Within r2SCAN ΔSCF on r2SCAN+rVV10 geometries, a C atom (bonded to H and 2 C; one of 4 alike) of intact adsorbed benzotriazole on dehydrated amorphous SiO₂ with strained, exposed Si sites and 1.4 free OH/nm² (surface coverage 0.69 nm⁻²) (remark: not checked against measurements; one small patch, and a learned potential made the glass; the surface is metastable, as it has a lower form) is found to have a core-level C 1s binding-energy shift (relative to C bonded to H and 2 C in gaseous benzotriazole, a mean over 4 such atoms) of 0.76 eV, an initial-state part of the C 1s shift (relative to C bonded to H and 2 C in gaseous benzotriazole, a mean over 4 such atoms) of 1.48 eV and a final-state (screening) part of the C 1s shift (relative to C bonded to H and 2 C in gaseous benzotriazole, a mean over 4 such atoms) of -0.72 eV.
Within HSE06 ΔSCF on r2SCAN+rVV10 geometries, a C atom (in C2H5O; bonded to 3 H and C) of reacted EtOH (split into C2H5O (on Zr) and H (on O)) on pristine monoclinic ZrO₂(001) (surface coverage 0.93 nm⁻²) (remark: not checked against measurements; the surface is metastable, as it has a lower form; other products may be lower) is found to have a ΔEB(C 1s) vs. CH3CH2OH(g) (C atom bonded to 3 H atoms and to C) of -0.69 eV.
Within r2SCAN ΔSCF on r2SCAN+rVV10 geometries, a C atom (bonded to H and 2 C, and to Ru of the surface; C-C 1.43 to 1.46 Å, C-surface Ru 2.22 Å) of intact adsorbed Ru(acac)3 on pristine ruthenium (0001) substrate (surface coverage 0.63 nm⁻²) (remark: not checked against measurements; partly dissociated, with a bond stretched by over 18%) is found to have a XPS chemical shift of C 1s vs. C bonded to 4 H in CH₄(g) (adsorbate-free surface work function added) of -1.78 eV, an initial-state C 1s binding energy shift (vs. C bound to 4 H in gaseous CH₄, work function of the adsorbate-free surface added) of 2.18 eV and a final-state (FS) term of the C 1s CLS (ref. C bound to 4 H in CH₄ gas, adsorbate-free surface WF added) of -3.96 eV.
The As(Si)–F(C) center in 4H-carborundum (P6₃mc) (4H polytype, charge +2, on the C site with 4 Si at 1.89 Å and the Si site with 4 C at 1.89 to 1.90 Å, atom: C with 3 Si at 1.88 to 1.89 Å and 1 As at 1.98 Å, 2.0 Å from the defect) was studied in PBEsol ΔSCF on r2SCAN geometries (remark: such values missed their lab check), where its C 1s BE shift referenced to the same crystallographic site in the pristine host equals 1.00 eV and its C 1s BE shift referenced to the mean over C sites in the pristine host equals 0.97 eV.
Within HSE06 ΔSCF on r2SCAN+rVV10 geometries, a C atom (bonded to 2 H and C, and to O of the surface) of intact adsorbed C2H4 on bare monoclinic HfO2(001) (coverage 0.95 per nm²) (remark: not checked against measurements; the surface is metastable, as it has a lower form; a bond of the surface opens) is found to have a C 1s XPS chemical shift referenced to the C atom bonded to C and 2 H in the free C₂H₄ molecule of 0.66 eV.
A C atom (in C2H6In; bonded to 3 H and In; one of 2 alike) of the adsorbed product of the step InMe3 → InMe2* + Me* on W(110) with one threefold-site O atom per two top-layer W atoms (2×1 periodicity) (surface coverage 0.88 nm⁻²) was studied in PBEsol ΔSCF on r2SCAN+rVV10 geometries (remark: not checked against measurements; the product may have lower forms), where its C 1s CLS (ref.: C bonded to 3 H and In in InMe3 gas, WF of adsorbate-free surface added) equals -1.06 eV.
A C atom (in C4H10Ga; bonded to 2 H, C and Ga; C-C 1.53 Å, C-Ga 1.99 Å) of the adsorbed product of the step O-H* + GaEt3 → O-GaEt2* + C2H6 on hydroxylated β-Ga₂O₃(010) surface with 5.8 terminal and 5.8 bridging OH groups per nm² (surface coverage 0.73 nm⁻²) was studied in r2SCAN ΔSCF on r2SCAN+rVV10 geometries (remark: not checked against measurements; the product may have lower forms), where its CLS of C 1s relative to C bonded to 2 H, C and Ga in triethylgallium vapour equals -0.47 eV, its initial-state part of the C 1s binding-energy shift relative to C bonded to 2 H, C and Ga in gaseous triethylgallium equals 0.46 eV and its final-state (screening) part of the C 1s shift (relative to C bonded to 2 H, C and Ga in gaseous GaEt3) equals -0.93 eV.
Within HSE06 ΔSCF on r2SCAN+rVV10 geometries, a C atom (in CH3; bonded to 3 H, and to Si of the surface) of the adsorbed product of the step AlMe2(OiPr) → AlMe(OiPr)* + Me* on bare (0001) β-Si₃N₄ (surface coverage 0.67 nm⁻²) (remark: not checked against measurements; the surface is metastable, as it has a lower form; the product may have lower forms) is found to have a shift in C 1s binding energy from that of C bonded to 3 H and Al in dimethylaluminum isopropoxide (DMAI) vapor of -0.64 eV.
Within HSE06 ΔSCF on r2SCAN+rVV10 geometries, a C atom (in a molecule with no bond to the surface; bonded to 2 N) of intact adsorbed 1,3-dimethylimidazol-2-ylidene on hydroxylated (0001) surface of α-Al₂O₃ with a bridging OH density of 15.3 nm⁻² (surface coverage 0.73 nm⁻²) (remark: not checked against measurements) is found to have a C 1s binding energy shift with respect to the C atom bonded to 2 N in IMe vapour of -0.27 eV.
A C atom (in a molecule with no bond to the surface; bonded to 3 H and Si; one of 6 alike) of intact adsorbed SiMe3(NHSiMe3) on Si(100)-(2×1), with one OH and one H on each dimer, and every OH on the same side of the row (coverage 0.85 per nm²) was studied in r2SCAN ΔSCF on r2SCAN+rVV10 geometries (remark: not checked against measurements; the surface is metastable, as it has a lower form), where its core-level C 1s binding-energy shift (relative to C bonded to 3 H and Si in gaseous SiMe3(NHSiMe3)) equals -0.67 eV, its initial-state part of the C 1s shift (relative to C bonded to 3 H and Si in gaseous SiMe3(NHSiMe3)) equals 0.21 eV and its final-state (screening) part of the C 1s shift (relative to C bonded to 3 H and Si in gaseous SiMe3(NHSiMe3)) equals -0.88 eV.
Within HSE06 ΔSCF on r2SCAN+rVV10 geometries, a C atom (in CHO2; bonded to H and 2 O) of reacted HCOOH (split into CHO2 (on Ti) and H (on O)) on bare TiO₂ rutile (110) surface (surface coverage 0.87 nm⁻²) (remark: not checked against measurements; other products may be lower; less sure, as electrons probably drifted into a level that the hole pulls down) is found to have a C 1s BE relative to that of C coordinated to H and 2 O in HCOOH vapor of -1.03 eV.